Computed values

* Ca<sub>7</sub>LaPt<sub>2</sub> (space group C2), (010) slab: r2SCAN surface energy 0.45 J/m2
* Ga3N2O2F11 (space group P-1): r²SCAN+rVV10 density 3.58 g/cm³, energy above competing phases 2 meV/atom, cohesive energy 4.03 eV/atom
* Ba<sub>3</sub>Sc<sub>2</sub>IrO<sub>9</sub> (space group Immm), (130) slab: r2SCAN (remark: may be polar) surface energy 1.21 J/m2
* Ba3NbO6 (space group P1), start: r²SCAN: spin-polarised G0W0 from r²SCAN margin from the conduction edge up to the lowest empty d level by G0W0 from r2SCAN 2.71 eV
* InSb<sub>3</sub>O<sub>6</sub> (space group Pbca): r²SCAN+rVV10 energy of formation -1.53 eV/atom
* SrAgAl<sub>4</sub>Si<sub>2</sub> (space group R-3m), (0001) slab: r2SCAN surface energy 1.02 J/m2
* Ba5In4Sb6 (space group Pmmn): r²SCAN+rVV10 net moment 0.00 μB/atom
* HBO<sub>2</sub> (space group P2<sub>1</sub>): r2SCAN electronic permittivity 2.71, lowest optical vibration at Γ 136 cm⁻¹, highest vibration at Γ, with the longitudinal shift 3282 cm⁻¹
* Y<sub>4</sub>Al<sub>2</sub>O<sub>9</sub> (space group P2<sub>1</sub>/c), temperature: 300: Boltzmann equation in PET-MAD, on a structure that the potential relaxed and DFT didn't share of the lattice thermal conductivity that is tunnelling between modes at 300 K by the Boltzmann equation in a learned potential 22.15 %, share of the heat-carrying phonons' scattering that is by four-phonon collisions at 300 K by the Boltzmann equation in a learned potential 5.5 %, free path beyond which half of the heat is carried at 300 K by the Boltzmann equation in a learned potential 43.9 nm, lattice thermal conductivity along a at 300 K by the Boltzmann equation in a learned potential 3.80 W/(m K), lattice thermal conductivity along b at 300 K by the Boltzmann equation in a learned potential 2.55 W/(m K), lattice thermal conductivity along c at 300 K by the Boltzmann equation in a learned potential 3.01 W/(m K)
* TlTe<sub>2</sub> (space group P-3m1): r2SCAN spin polarisation of the current, negative for the minority spin 0.00 %, lowest plasma frequency of any direction 7.06 eV, highest plasma frequency of any direction 7.56 eV, resistivity times mean free path 9.8 10⁻¹⁶ Ω m², resistivity times mean free path, along the best axis 9.2 10⁻¹⁶ Ω m², resistivity times mean free path, along the worst axis 10.1 10⁻¹⁶ Ω m²
* PtAuTe4 (space group P-3m1), (0001) surface: r²SCAN+rVV10 surface energy 0.29 J/m2
* VWMo (space group P3m1), (10-12) surface: r2SCAN surface energy 3.44 J/m2
* Cs<sub>2</sub>AlTi<sub>2</sub>BO<sub>8</sub> (space group I-42d): r2SCAN energy of formation -2.93 eV/atom
* MoBeSi (space group Fdd2), (130) surface: PBEsol work function 4.27 eV
* Rh<sub>2</sub>Ir (space group P6<sub>3</sub>/mmc): PBEsol net moment 0.00 μB/atom
* Ta<sub>2</sub>O<sub>3</sub>F<sub>3</sub> (space group Pmna): r2SCAN volume 15.5 Å³/atom
* ilmenite-type ZnTiO<sub>3</sub>: Meep, on r²SCAN with the gap of HSE06 wire-grid extinction ratio at 193 nm 40.1 dB, wire-grid transmittance at 193 nm 28 %
* K2Li2Ba4Ag4Po3Te9 (space group Pmm2): r²SCAN+rVV10 energy above competing phases 0 meV/atom, states at Fermi level 0.11 per eV per atom
* YCrS<sub>3</sub> (space group Pnma): r2SCAN (remark: the magnetic order is undecided) largest atomic moment 2.73 μB, magnetisation 0.37 T, lead of parallel spins over the best other order 0.0 meV per magnetic atom
* MgBe2Se3 (space group Cc), temperature: 300, grain: 20: r²SCAN+rVV10 lattice thermal conductivity in its best direction at 300 K by the Boltzmann equation in r2SCAN 19.82 W/(m K), mean lattice thermal conductivity with one isotope of each element at 300 K by the Boltzmann equation in r2SCAN 21.51 W/(m K), share of the heat-carrying phonons' scattering that is by four-phonon collisions at 300 K by the Boltzmann equation in r2SCAN 7.0 %, free path beyond which half of the heat is carried at 300 K by the Boltzmann equation in r2SCAN 149.5 nm, lattice thermal conductivity along a at 300 K by the Boltzmann equation in r2SCAN 19.81 W/(m K), lattice thermal conductivity along b at 300 K by the Boltzmann equation in r2SCAN 18.93 W/(m K)
* KTlIn<sub>2</sub>TeSe<sub>3</sub> (space group P2<sub>1</sub>): HSE06 calculated least direct gap 2.48 eV
* K<sub>3</sub>SbS<sub>3</sub> (space group P2<sub>1</sub>3): r²SCAN+rVV10 bulk modulus 20 GPa
* LiTaCo<sub>2</sub> (space group Fm-3m): r2SCAN net moment 0.00 μB/atom
* WRu3 (space group P63/mmc): r2SCAN mean linear thermal expansion at 300 K in the full quasi-harmonic approximation by r2SCAN 7.1 10⁻⁶/K, share of the positive part of the expansion at 300 K that modes with a negative Grüneisen parameter cancel, by r2SCAN 0.00 %, thermal stress on silicon for each kelvin (from the expansion by r2SCAN) 2.57 MPa/K